Computed values

GeSi$_{2}$N$_{4}$ (space group Pm), Si$_{\mathrm{Ge}}^{0}$ center (site 2 of 2), 28-atom cell by GGA-PBE -> average outward movement of the atoms coordinating the defect site -0.079 Å, maximum atomic displacement in the host lattice 0.086 Å
MnCoB$_{2}$ (space group I-4m2), Co$_{\mathrm{Mn}}^{0}$ center, 32-atom cell by GGA-PBEsol -> average outward movement of the atoms coordinating the defect site 0.002 Å, maximum atomic displacement in the host lattice 0.018 Å
RuC$_{2}$ (space group Pmmn), V$_{\mathrm{C}}^{0}$ center, 24-atom cell by r²SCAN -> average outward movement of the atoms coordinating the defect site 0.047 Å, maximum atomic displacement in the host lattice 1.105 Å
NbTi3O8 (space group Cmmm), neutral Ti vacancy (site 2 of 2), 24-atom cell by r²SCAN -> average outward movement of the atoms coordinating the defect site 0.135 Å, maximum atomic displacement in the host lattice 0.186 Å
CdMgZn$_{2}$S$_{4}$ (space group P3m1), V$_{\mathrm{Mg}}^{0}$ center, 32-atom cell by GGA-PBEsol -> average outward movement of the atoms coordinating the defect site -0.069 Å, maximum atomic displacement in the host lattice 0.078 Å
TiPtSe4 (space group P-3m1), neutral Se vacancy (next to 3 Pt), 24-atom cell by PBE+D3(BJ) -> average outward movement of the atoms coordinating the defect site 0.007 Å, maximum atomic displacement in the host lattice 0.046 Å
HfPd$_{2}$ (space group I4/mmm), V$_{\mathrm{Hf}}^{0}$ center, under +2.4% of biaxial strain in the (001) plane, 27-atom cell by GGA-PBE -> average outward movement of the atoms coordinating the defect site 0.015 Å, maximum atomic displacement in the host lattice 0.323 Å
La$_{2}$FeAlO$_{6}$ (space group R-3), V$_{\mathrm{La}}^{0}$ center, 40-atom cell by GGA-PBEsol -> average outward movement of the atoms coordinating the defect site 0.191 Å, maximum atomic displacement in the host lattice 0.234 Å
LiIO3 (space group P63), neutral I vacancy, 30-atom cell by GGA-PBE -> average outward movement of the atoms coordinating the defect site -0.597 Å, maximum atomic displacement in the host lattice 1.660 Å
InGaPAs (space group P3m1), Ga$_{\mathrm{In}}^{0}$ center, 36-atom cell by GGA-PBE -> average outward movement of the atoms coordinating the defect site -0.134 Å, maximum atomic displacement in the host lattice 0.137 Å
covellite CuS (space group P6$_{3}$/mmc), V$_{\mathrm{S}}^{0}$ center (5-fold site), 36-atom cell by GGA-PBEsol -> average outward movement of the atoms coordinating the defect site -0.447 Å, maximum atomic displacement in the host lattice 0.572 Å
HfTi$_{2}$GeO$_{8}$ (space group Cmm2), V$_{\mathrm{Ti}}^{0}$ center (site 2 of 2), 24-atom cell by GGA-PBEsol -> average outward movement of the atoms coordinating the defect site 0.147 Å, maximum atomic displacement in the host lattice 0.186 Å
RuCuAl4 (space group R-3m), neutral Cu-on-Ru antisite, 24-atom cell by GGA-PBE -> average outward movement of the atoms coordinating the defect site 0.026 Å, maximum atomic displacement in the host lattice 0.036 Å
In$_{2}$Ga$_{2}$PAs$_{3}$ (space group R3m), As$_{\mathrm{In}}^{0}$ center (next to 4 As), 32-atom cell by GGA-PBEsol -> average outward movement of the atoms coordinating the defect site -0.011 Å, maximum atomic displacement in the host lattice 0.041 Å
Al3As2Sb (space group I-4m2), neutral Al-on-As antisite, 30-atom cell by GGA-PBEsol -> average outward movement of the atoms coordinating the defect site 0.078 Å, maximum atomic displacement in the host lattice 0.190 Å
GaAlO3 (space group R3c), neutral Ga vacancy, 40-atom cell by GGA-PBEsol -> average outward movement of the atoms coordinating the defect site 0.151 Å, maximum atomic displacement in the host lattice 0.211 Å
In3GaAlAs5 (space group Cm), neutral In-on-As antisite (next to 3 Al and 1 In), 30-atom cell by r²SCAN -> average outward movement of the atoms coordinating the defect site 0.133 Å, maximum atomic displacement in the host lattice 0.176 Å
Hf4N3 (space group I4/mmm), neutral N vacancy (site 1 of 2), 35-atom cell by r²SCAN -> average outward movement of the atoms coordinating the defect site 0.040 Å, maximum atomic displacement in the host lattice 0.077 Å
orthorhombic LiMgN, Li$_{\mathrm{Mg}}^{0}$ center, 24-atom cell by GGA-PBEsol -> average outward movement of the atoms coordinating the defect site 0.037 Å, maximum atomic displacement in the host lattice 0.158 Å
GaP (space group R-3m), Ga$_{\mathrm{P}}^{0}$ center, under +0.75% of biaxial strain in the (0001) plane, 28-atom cell by GGA-PBEsol -> average outward movement of the atoms coordinating the defect site 0.078 Å, maximum atomic displacement in the host lattice 0.089 Å
Sn$_{3}$GeSi$_{2}$N$_{8}$ (space group Pm), V$_{\mathrm{N}}^{0}$ center (site 8 of 8), 28-atom cell by GGA-PBEsol -> average outward movement of the atoms coordinating the defect site -0.158 Å, maximum atomic displacement in the host lattice 0.267 Å
SrZrPd$_{2}$Sb$_{2}$ (space group R3m), Zr$_{\mathrm{Sb}}^{0}$ center (3-fold site), 24-atom cell by GGA-PBEsol -> average outward movement of the atoms coordinating the defect site -0.156 Å, maximum atomic displacement in the host lattice 0.408 Å
GeSi$_{4}$C (space group Imm2), V$_{\mathrm{C}}^{0}$ center, 30-atom cell by LDA -> average outward movement of the atoms coordinating the defect site 0.000 Å, maximum atomic displacement in the host lattice 0.322 Å
SiO$_{2}$ (space group C2), V$_{\mathrm{O}}^{0}$ center (site 4 of 5), 36-atom cell by GGA-PBEsol -> average outward movement of the atoms coordinating the defect site -0.277 Å, maximum atomic displacement in the host lattice 0.314 Å